{"compound": "Nb1 Ru2 Ta2 W1", "space_group": "Cmmm", "system": "-1.5% uniaxial strain along [001]", "method": "r²SCAN", "remark": "without LO-TO splitting", "top zone-centre optical mode [1/cm]": 241}
{"compound": "ordered LuGaPSb0.5As0.5", "space_group": "P2", "system": "on the lattice of In2Ga2P2SbAs", "method": "r²SCAN", "remark": "without LO-TO splitting", "top zone-centre optical mode [1/cm]": 347}
{"compound": "Ag2 Al2 La1", "space_group": "I4/mmm", "system": "at 6 GPa", "method": "PET-OMAD-S (machine-learned potential)", "remark": "doubtful: it relaxed to a cell whose proportions differ from the given one's by over 8%; without LO-TO splitting", "top zone-centre optical mode [1/cm]": 378}
{"compound": "Al4 Cu1 Rh1", "space_group": "P4/mcc", "method": "PET-MAD-S 1.6 (machine-learned potential)", "remark": "without LO-TO splitting", "top zone-centre optical mode [1/cm]": 378}
{"compound": "ordered In0.25Ga0.75Te0.75Se0.25", "space_group": "P3m1", "method": "PET-OMat-S+D3(BJ) (machine-learned potential)", "remark": "without LO-TO splitting", "top zone-centre optical mode [1/cm]": 278}
{"compound": "Hf1 Mo1 Ni1 Zr1", "space_group": "P4mm", "method": "GGA-PBEsol", "remark": "without LO-TO splitting", "top zone-centre optical mode [1/cm]": 217}
{"compound": "Ba2Ni3S5", "space_group": "Cmmm", "method": "GGA-PBEsol", "remark": "without LO-TO splitting", "top zone-centre optical mode [1/cm]": 411}
{"compound": "Pb3 S4 Se1 Sn2", "space_group": "R3m", "system": "-1.6% biaxial strain in the (0001) plane", "method": "r²SCAN", "remark": "without LO-TO splitting", "top zone-centre optical mode [1/cm]": 239}